NbI5 (P21/c): calculated and measured properties

Density
- calculated, r2SCAN+rVV10: 5.32 g/cm³
- lab: 5.29 g/cm³ (monoclinic, calculated from X-ray cell)